Simulation summary

## h-BN (P6<sub>3</sub>/mmc, hexagonal), defect pair of Be substituting for B and Al substituting for B (BeB–AlB), at the measured lattice, charge -1, atom: Al with 4 N at 1.75 to 2.01 Å, part of the defect
r2SCAN results
ground-state q<sub>Bader</sub>(Al): 2.40 e